Q: What does r2SCAN+rVV10 give for trimethylindium adsorbed on a full inhibitor layer of (dimethylamino)trimethylsilane (bound by SiMe3(NMe2) + H* → SiC3H9* + C2H7N; 2.7 per nm²), less one molecule per cell, on amorphous Al2O3 with 7.2 OH per nm² (1.11 nm² cell) (remark: one patch of a glass that a learned potential made; the slab has a lower form)?
A: The closest In···O contact, In of the molecule to O of the surface is 2.29 angstrom, the precursor In height above the top non-hydrogen atom of the undisturbed layer is -1.4 angstrom and the q_Bader of the adsorbed molecule is -0.04 e.